Computed values

| formula | space group | theory | remark | result |
|---|---|---|---|---|
| cubic Pd-Au-Sn compound Pd2AuSn | Fm-3m | MACE-MPA-0 (machine-learned potential) | - | elastic constant C11 111.4 GPa; elastic constant C12 118.7 GPa; elastic constant C44 38.43 GPa |
| MgLa2GeO6 | R-3 | DFT-PBEsol | doubtful: the cell is unstable against strain in DFT | elastic constant C11 247.2 GPa; elastic constant C12 149.0 GPa; elastic constant C13 93.05 GPa; elastic constant C33 305.1 GPa; elastic constant C44 35.34 GPa |
| trigonal Ba3Sc3Ge2SbO14 | P321 | SevenNet-l3i5+D3(BJ) (machine-learned potential) | doubtful: the cell is unstable against strain in DFT | elastic constant C11 83.75 GPa; elastic constant C12 93.95 GPa; elastic constant C13 54.17 GPa; elastic constant C33 153.6 GPa; elastic constant C44 13.64 GPa |
| tetragonal Sc-Nb-Ga compound ScNbGa | P4/nmm | MACE-MPA-0 (machine-learned potential) | - | elastic constant C11 102.4 GPa; elastic constant C12 140.4 GPa; elastic constant C13 51.26 GPa; elastic constant C33 151.9 GPa; elastic constant C44 50.46 GPa |
| cubic Ti-Ir-Ag-Ga compound TiIrAgGa | F-43m | MACE-MPA-0 (machine-learned potential) | - | elastic constant C11 142.2 GPa; elastic constant C12 170.4 GPa; elastic constant C44 61.26 GPa |
| tetragonal LuScCu2O2S2 | P4mm | MACE-MPA-0 (machine-learned potential) | - | elastic constant C11 163.3 GPa; elastic constant C12 44.92 GPa; elastic constant C13 44.31 GPa; elastic constant C33 94.34 GPa; elastic constant C44 -35.48 GPa |
| trigonal potassium lanthanum silver iodide K2LaAgI6 | P-3m1 | PET-MAD-S 1.6 (machine-learned potential) | - | elastic constant C11 24.00 GPa; elastic constant C12 9.86 GPa; elastic constant C13 6.67 GPa; elastic constant C33 15.76 GPa; elastic constant C44 -2.90 GPa |
| tetragonal Mg-La-Zn-Cd compound MgLaZn2Cd | I-4m2 | PET-OMat-S (machine-learned potential) | - | elastic constant C11 53.52 GPa; elastic constant C12 61.60 GPa; elastic constant C13 37.60 GPa; elastic constant C33 92.80 GPa; elastic constant C44 33.11 GPa |
| rhombohedral Zr-Mo compound Zr3Mo2 | R-3m | SevenNet-0 (machine-learned potential) | - | elastic constant C11 132.0 GPa; elastic constant C12 131.8 GPa; elastic constant C13 129.8 GPa; elastic constant C33 158.8 GPa; elastic constant C44 13.03 GPa |
| Ag3AuSe2 | R-3m | DFT-PBEsol | - | elastic constant C11 62.60 GPa; elastic constant C12 63.44 GPa; elastic constant C13 31.98 GPa; elastic constant C33 40.38 GPa; elastic constant C44 -2.27 GPa |
| rhombohedral gold copper fluoride AuCuF6 | R-3 | DFT-PBEsol | doubtful: two programs disagree under PBEsol | elastic constant C11 46.44 GPa; elastic constant C12 -0.66 GPa; elastic constant C13 24.41 GPa; elastic constant C33 66.24 GPa; Poisson's ratio (Hill average) 0.202; longitudinal speed of sound in a polycrystal 3.044 km/s |
| CoAl2 | I4/mmm | PET-OMAD-S (machine-learned potential) | - | elastic constant C11 150.6 GPa; elastic constant C12 169.9 GPa; elastic constant C13 117.7 GPa; elastic constant C33 213.1 GPa; elastic constant C44 132.7 GPa |
| trigonal cobalt tin silicide Co2Sn2Si | P-3m1 | MACE-MPA-0 (machine-learned potential) | - | elastic constant C11 176.1 GPa; elastic constant C12 80.62 GPa; elastic constant C13 56.05 GPa; elastic constant C33 79.93 GPa; elastic constant C44 -10.55 GPa |
| tetragonal LaScCu2O2Te2 | P4mm | DFT-PBEsol | doubtful: the cell is unstable against strain in DFT | elastic constant C11 157.1 GPa; elastic constant C12 47.83 GPa; elastic constant C13 56.43 GPa; elastic constant C33 103.0 GPa; elastic constant C44 -8.09 GPa |
| trigonal Li2GeSTe2 | P3m1 | PET-OMat-S (machine-learned potential) | - | elastic constant C11 51.08 GPa; elastic constant C12 58.03 GPa; elastic constant C13 17.98 GPa; elastic constant C33 57.74 GPa; elastic constant C44 19.33 GPa |
| KCl2F | P4/mmm | PET-MAD-S 1.6+D3(BJ) (machine-learned potential) | - | elastic constant C11 40.25 GPa; elastic constant C12 14.02 GPa; elastic constant C13 6.14 GPa; elastic constant C33 103.7 GPa; elastic constant C44 -0.89 GPa |
| tetragonal Ta-Ti-Rh compound Ta3TiRh2 | P4mm | DFT-PBEsol | doubtful: the cell is unstable against strain in DFT | elastic constant C11 240.2 GPa; elastic constant C12 267.1 GPa; elastic constant C13 174.6 GPa; elastic constant C33 289.6 GPa; elastic constant C44 95.67 GPa |
| cubic Cd-Ag-Sn compound Cd2AgSn | F-43m | DFT-PBEsol | doubtful: the cell is unstable against strain in DFT | elastic constant C11 50.46 GPa; elastic constant C12 73.03 GPa; elastic constant C44 1.95 GPa |
| cubic Zn-Sn compound ZnSn2 | Fm-3m | DFT-HSE06 | - | elastic constant C11 73.36 GPa; elastic constant C12 42.49 GPa; elastic constant C44 -6.14 GPa |
| Cs2SF4Cl2 | I4/m | DFT-PBEsol | doubtful: the cell is unstable against strain in DFT | elastic constant C11 8.65 GPa; elastic constant C12 -8.08 GPa; elastic constant C13 -10.95 GPa; elastic constant C33 -6.20 GPa; elastic constant C44 2.92 GPa |
| rhombohedral Ir-Zn compound Ir2Zn3 | R-3m | PET-MAD-S 1.6 (machine-learned potential) | - | elastic constant C11 277.9 GPa; elastic constant C12 137.8 GPa; elastic constant C13 109.9 GPa; elastic constant C33 259.7 GPa; elastic constant C44 33.08 GPa |
| tetragonal SrLa2O2F4 | I4/mmm | DFT-PBEsol | doubtful: the cell is unstable against strain in DFT | elastic constant C11 167.1 GPa; elastic constant C12 37.26 GPa; elastic constant C13 87.06 GPa; elastic constant C33 218.1 GPa; elastic constant C44 -89.70 GPa |
| tetragonal molybdenum zirconium nitride Mo4ZrN4 | I4/m | SevenNet-l3i5 (machine-learned potential) | - | elastic constant C11 281.0 GPa; elastic constant C12 216.6 GPa; elastic constant C13 178.0 GPa; elastic constant C33 580.4 GPa; elastic constant C44 -163.0 GPa |
| trigonal GeRu2O6 | P-31m | SevenNet-l3i5 (machine-learned potential) | doubtful: the cell is unstable against strain in DFT | elastic constant C11 -2341 GPa; elastic constant C12 2821 GPa; elastic constant C13 198.6 GPa; elastic constant C33 315.8 GPa; elastic constant C44 26.37 GPa |
| La3Sn2Ga | P-3m1 | DFT-PBEsol | doubtful: the cell is unstable against strain in DFT | elastic constant C11 61.50 GPa; elastic constant C12 59.80 GPa; elastic constant C13 44.51 GPa; elastic constant C33 85.84 GPa; elastic constant C44 -9.92 GPa |
| tetragonal titanium tantalum antimonide TiTaSb | I4/mmm | SevenNet-0 (machine-learned potential) | - | elastic constant C11 89.82 GPa; elastic constant C12 89.63 GPa; elastic constant C13 98.77 GPa; elastic constant C33 224.4 GPa; elastic constant C44 -4.70 GPa |
| ZrCuAg2 | I-4m2 | EAM (force field) | - | elastic constant C11 161.4 GPa; elastic constant C12 55.68 GPa; elastic constant C13 106.9 GPa; elastic constant C33 106.4 GPa; elastic constant C44 48.60 GPa |
| AgTlSnCl6 | P312 | SevenNet-l3i5 (machine-learned potential) | - | elastic constant C11 28.05 GPa; elastic constant C12 19.19 GPa; elastic constant C13 11.04 GPa; elastic constant C33 15.90 GPa; elastic constant C44 4.13 GPa; highest zone-centre vibration of the computed cell 258.0 cm⁻¹ |
| Mg6HgO7 | R-3m | DFT-PBEsol | doubtful: the cell is unstable against strain in DFT | elastic constant C11 289.7 GPa; elastic constant C12 88.38 GPa; elastic constant C13 79.46 GPa; elastic constant C33 325.9 GPa; elastic constant C44 -2259 GPa |
| ZrNbIn | I4mm | DFT-HSE06 | doubtful: the cell is unstable against strain in DFT | elastic constant C11 84.79 GPa; elastic constant C12 214.1 GPa; elastic constant C13 93.00 GPa; elastic constant C33 170.3 GPa; elastic constant C44 80.06 GPa |
| cubic silver tin antimonide AgSnSb | F-43m | PET-OMat-S (machine-learned potential) | - | elastic constant C11 88.75 GPa; elastic constant C12 58.98 GPa; elastic constant C44 -13.75 GPa |
| tetragonal bismuth antimonate | I4_1/a | DFT (LDA) | doubtful: the cell is unstable against strain in DFT | elastic constant C11 202.5 GPa; elastic constant C12 157.5 GPa; elastic constant C13 84.00 GPa; elastic constant C33 174.7 GPa; elastic constant C44 25.69 GPa |